First-principles data

Task: estimate the r2SCAN meta-GGA result for Mg2Au4Se3S5 (P1).
Answer: CBM effective mass 1.25 m0

Task: estimate the TM result for Al2In2N2PAs (Pmm2) (+2% biaxial strain in the (100) plane).
Answer: computed band gap 0.00 eV

Q: What does MS-B86bl give for the Cr-Ni compound CrNi5 (P4/mmm) (remark: doubtful: it includes the strain energy of another functional's geometry)?
A: The formation energy per atom is 0.05 eV atom⁻¹.

Q: What does DFT (PBEsol) give for the Fe-Pt-Co-Ni compound FePtCoNi5 (P4/mmm)?
A: The lowest optical-branch frequency at the BZ center (negative for an imaginary mode) is 121.6 cm^-1.